| Compound | Space group | Theory | Total magnetic moment per atom [μB/atom] |
|---|---|---|---|
| orthorhombic Ca5In2N4 | Cmce | DFT (r2SCAN) | 0.0 |
| rhombohedral Mg2Sr3 | R-3c | DFT (r2SCAN) | 0.0 |
| triclinic Ag4CuF7 | P-1 | r²SCAN+U | 0.0 |
| LiPu2N3 | Immm | DFT (r2SCAN) | 1.3 |
| rhombohedral Ir3La | R-3m | r²SCAN0 | 0.0 |
| orthorhombic Ba2Ca3Mg2 | Cmmm | DFT (r2SCAN) | 0.0 |
| orthorhombic Ba3O5Pu2S2 | Cmcm | DFT (r2SCAN) | 0.7 |
| Cs2LaPu3O12 | C2/m | DFT (r2SCAN) | 0.0 |
| triclinic GdNb2O6 | P-1 | DFT (r2SCAN) | 0.9 |
| Y2NiRhO6 | C2/m | r²SCAN+U | 0.0 |
| orthorhombic Ca6S4Te | Cmcm | r²SCAN+rVV10 | 0.0 |
| orthorhombic F8Li2NpZn | Cmmm | DFT (r2SCAN) | 0.2 |
| VRh3In2 | P4/mmm | DFT (r2SCAN) | 0.0 |
| LiTl3Np2Se6 | C2/m | r²SCAN+rVV10 | 0.0 |
| monoclinic BiPtY4 | P2_1/m | DFT (r2SCAN) | 0.0 |
| monoclinic F3N2OSr6 | C2/m | DFT (r2SCAN) | 0.0 |
| orthorhombic CaO10V4 | Pmm2 | DFT (r2SCAN) | 0.1 |
| rhombohedral BaMgPdSr | R3m | r²SCAN+rVV10 | 0.0 |
| orthorhombic AsMoNiO | Pmmn | DFT (r2SCAN) | 0.0 |
| trigonal CaIrO6Sn | P-31c | DFT (r2SCAN) | 0.0 |
| monoclinic Ba4PdRh | C2/c | r²SCAN+rVV10 | 0.0 |
| monoclinic AgCl8Cs3Cu2 | C2/m | r²SCAN+rVV10 | 0.0 |
| monoclinic La2N3V | C2/c | DFT (r2SCAN) | 0.0 |
| monoclinic F6K3Na | C2/c | DFT (r2SCAN) | 0.0 |
| tetragonal GaGe2La5 | I4/mcm | DFT (r2SCAN) | 0.0 |
| monoclinic AuBa4I2Sb | P2/m | r²SCAN+rVV10 | 0.0 |
| Y7BBr12 | R-3 | r²SCAN+rVV10 | 0.0 |
| orthorhombic La3NiSi2 | Pnma | DFT (r2SCAN) | 0.0 |
| CuNb2Se4S2 | C2/m | r²SCAN+rVV10 | 0.0 |
| rhombohedral BiF12Mg3Rb2 | R-3m | DFT (r2SCAN) | 0.0 |
| triclinic Cl10OsY6 | P-1 | r²SCAN+rVV10 | 0.0 |
| monoclinic Cl7Fe2Na2 | P2_1 | r²SCAN+U+rVV10 | 0.1 |